Calculated properties

crystal & system & theory & remark & shortest Si–Co bond [Å] & largest bond length d(Si–Co) [Å] & r(Si-Si) [Å] & r(Si_surf–Cl_ads) [Å] & r(Si_surf–W_ads) [Å] \\
\hline
clean CoSi$_2$(111) with the surface stacking sequence Si/Co/Si & surface Si atom (bonded to 3 Co and Si, and to Cl and W of the adsorbate; 0.1 Å above the adsorbate-free surface's top heavy atom) beside reacted WCl5 (split into Cl2W (on Co and Si), 2 × Cl (on Si) and Cl (on Co and Si)), surface coverage 0.91 nm⁻² & r2SCAN+rVV10 & other products may be lower & 2.27 & 2.29 & 2.59 & 2.20 & 2.43 \\